DFT results

tetragonal CoW2Ta3 [P4/mmm, no. 123]
functional: r2SCAN meta-GGA
crystallographic density D_x: 16.81 g cm⁻³
⟨d_NN⟩: 2.733 Å
length of lattice vector a: 3.194 Å
cell length c: 9.390 Å
average distance from the Co site to its 8 nearest neighbors: 2.701 Å

orthorhombic TaMo2Si3 [Amm2, no. 38]
functional: r2SCAN meta-GGA
crystallographic density D_x: 8.632 g cm⁻³
⟨d_NN⟩: 2.649 Å
length of lattice vector a: 4.581 Å
cell length b: 4.628 Å
cell length c: 8.295 Å
average distance from the Ta site to its 10 nearest neighbors: 2.711 Å